Within transition-state theory on rev-vdW-DF2//r2SCAN+rVV10, butylphosphonic acid adsorbed on bare molybdenum(110) (1.12 nm² cell) (remark: this method missed its lab check on desorption) is found to have an Arrhenius activation energy of molecular desorption at 250 °C of 1.75 eV, a 150 °C rate constant for desorption as the intact molecule, as log10(k/s⁻¹) of -1.8, a 250 °C rate constant for desorption as the intact molecule, as log10(k/s⁻¹) of 2.2, a 350 °C rate constant for desorption as the intact molecule, as log10(k/s⁻¹) of 4.9 and a 450 °C rate constant for desorption as the intact molecule, as log10(k/s⁻¹) of 6.8.